DFT results

At the r²SCAN+rVV10 level, Bi(0001) on Pd2Si(0001) (Fe2P structure) shows an interfacial work of separation of 1.14 J/m^2, a wetting angle θ of 0 deg and an equilibrium interfacial distance d0 of 2.37 angstrom.